a HfW/Al2O3 stack was studied in DFT-r2SCAN (remark: a learned potential made the glass), where its work function of the parted electrode equals 3.505 eV and its unrelaxed work of separation equals 3.588 J/m².

a crystalline Hf3NbN4/Al2O3 stack, with 4.5 interfacial O atoms per nm² was studied in DFT-r2SCAN (remark: a learned potential made the glass), where its work function of the parted electrode equals 5.417 eV.

a largely disordered WY/HfO2 stack, with 2 interfacial O atoms per nm² was studied in DFT-r2SCAN (remark: a learned potential made the glass), where its work function of the parted electrode equals 3.095 eV and its unrelaxed work of separation equals 4.178 J/m².

Within DFT-r2SCAN, a crystalline Ag/HfO2 stack, with 2 interfacial O atoms per nm² (remark: a learned potential made the glass) is found to have a work function of the parted electrode of 5.501 eV and a unrelaxed work of separation of 1.784 J/m².

Within DFT-r2SCAN, an Ir3Pb/ZrO2 stack (remark: a learned potential made the glass) is found to have a work function of the parted electrode of 4.073 eV and a unrelaxed work of separation of 0.400 J/m².

a largely disordered BeTi/HfO2 stack, with 2 interfacial O atoms per nm² was studied in DFT-r2SCAN (remark: a learned potential made the glass), where its work function of the parted electrode equals 3.764 eV and its unrelaxed work of separation equals 3.760 J/m².

Within DFT-r2SCAN, a Ni3Hf/HfO2 stack (remark: a learned potential made the glass) is found to have a work function of the parted electrode of 3.964 eV and a unrelaxed work of separation of 2.757 J/m².

Within DFT-r2SCAN, MoRu on amorphous HfSiO4 (remark: a learned potential made the glass) is found to have a work function of the parted electrode of 4.106 eV and a unrelaxed work of separation of 1.464 J/m².

Within DFT-r2SCAN, crystalline V on amorphous Al2O3 with 7 O/nm² between them (remark: a learned potential made the glass) is found to have a work function of the parted electrode of 3.408 eV and a unrelaxed work of separation of 1.369 J/m².

Zr3In on amorphous HfO2 was studied in DFT-r2SCAN (remark: a learned potential made the glass), where its work function of the parted electrode equals 3.409 eV and its unrelaxed work of separation equals 3.005 J/m².

Within DFT-r2SCAN, a Ru3Zr/ZrO2 stack (remark: a learned potential made the glass) is found to have a work function of the parted electrode of 3.822 eV and a unrelaxed work of separation of 3.055 J/m².

Within DFT-r2SCAN, a largely disordered AlY/HfO2 stack, with 4.5 interfacial O atoms per nm² (remark: a learned potential made the glass) is found to have a work function of the parted electrode of 3.134 eV.

a crystalline Tl/ZrO2 stack, with 2 interfacial O atoms per nm² was studied in DFT-r2SCAN (remark: a learned potential made the glass), where its work function of the parted electrode equals 4.551 eV and its unrelaxed work of separation equals 2.037 J/m².

Within DFT-r2SCAN, a largely disordered BaPt/ZrO2 stack, with 2 interfacial O atoms per nm² (remark: a learned potential made the glass) is found to have a work function of the parted electrode of 2.794 eV and a unrelaxed work of separation of 2.860 J/m².

a crystalline W3ZrN4/HfO2 stack, with 2 interfacial O atoms per nm² was studied in DFT-r2SCAN (remark: a learned potential made the glass), where its work function of the parted electrode equals 5.522 eV and its unrelaxed work of separation equals 2.126 J/m².

a crystalline MoTa/Al2O3 stack, with 2 interfacial O atoms per nm² was studied in DFT-r2SCAN (remark: a learned potential made the glass), where its work function of the parted electrode equals 4.776 eV and its unrelaxed work of separation equals 2.287 J/m².

Within DFT-r2SCAN, a crystalline Mo3WC4/Al2O3 stack, with 2 interfacial O atoms per nm² (remark: a learned potential made the glass) is found to have a work function of the parted electrode of 5.140 eV and a unrelaxed work of separation of 1.706 J/m².

Within DFT-r2SCAN, a Tc3La/ZrO2 stack (remark: a learned potential made the glass) is found to have a work function of the parted electrode of 2.815 eV and a unrelaxed work of separation of 3.071 J/m².

a CaSi3/HfO2 stack was studied in DFT-r2SCAN (remark: a learned potential made the glass), where its work function of the parted electrode equals 2.722 eV and its unrelaxed work of separation equals 2.055 J/m².

Within DFT-r2SCAN, crystalline NbW on amorphous HfO2 (remark: a learned potential made the glass) is found to have a work function of the parted electrode of 4.577 eV and a unrelaxed work of separation of 2.904 J/m².

Within DFT-r2SCAN, largely disordered Pb3Be on amorphous ZrO2 with 4.5 O/nm² between them (remark: a learned potential made the glass) is found to have a work function of the parted electrode of 4.754 eV.

a largely disordered Mg3Ba/HfO2 stack, with 4.5 interfacial O atoms per nm² was studied in DFT-r2SCAN (remark: a learned potential made the glass), where its work function of the parted electrode equals 3.132 eV.

Within DFT-r2SCAN, a Ti3Zr/Al2O3 stack (remark: a learned potential made the glass) is found to have a work function of the parted electrode of 3.485 eV and a unrelaxed work of separation of 4.460 J/m².

Within DFT-r2SCAN, a largely disordered LaW/HfSiO4 stack, with 4.5 interfacial O atoms per nm² (remark: a learned potential made the glass) is found to have a work function of the parted electrode of 2.614 eV.